DFT results

r²SCAN+rVV10 predicts that a free-standing HfO2 slab (parent phase: monoclinic P21/c, orientation: (010), cation layers: 6) (HF coverage of 1 per 26 Å² on each side) (remark: not checked against measurements) has a ⟨dM–F⟩ for surface μ_2-F of 2.10 Å, an average q_Bader of surface F bound to 2 cations of -0.74 e, a ⟨dM–O⟩ for surface μ_2-O of 2.00 Å, an average q_Bader of surface O bound to 2 cations of -1.24 e, a ⟨dM–O⟩ for surface μ_3-O of 2.13 Å and an average q_Bader of surface O bound to 3 cations of -1.31 e.

r²SCAN+rVV10 predicts that an isolated slab with 8 metal-atom layers built from bulk ferroelectric Pca21 ZrO2 in the (111) orientation (polarization along c, fluorine substituted for oxygen 2:1 on both surfaces, 4 O replaced per surface per 46 Å² cell) (remark: not checked against measurements) has a mean bond length of F bound to 2 cations (inside the film) of 2.20 Å and a mean Bader charge of F bound to 2 cations (inside the film) of -0.79 e.

r²SCAN+rVV10 predicts that an isolated slab with 8 metal-atom layers built from bulk ferroelectric Pca21 Hf0.5Zr0.5O2 in the (001) orientation (1 × (F⁻ adsorbate on the positive side, substitutional F at an O site on the negative side) per 26 Å² cell, Hf and Zr occupying alternate planes, polar along c) (remark: not checked against measurements) has a mean bond length of fluorine with 2 cation neighbours on the negatively polarised face of 2.14 Å, an average Bader charge of F bonded to 2 cations at the negative polar face of -0.77 e, a mean bond length of oxygen with 2 cation neighbours on the negatively polarised face of 1.98 Å, an average Bader charge of O bonded to 2 cations at the negative polar face of -1.20 e, a mean bond length of oxygen with 3 cation neighbours on the negatively polarised face of 2.17 Å and an average Bader charge of O bonded to 3 cations at the negative polar face of -1.35 e.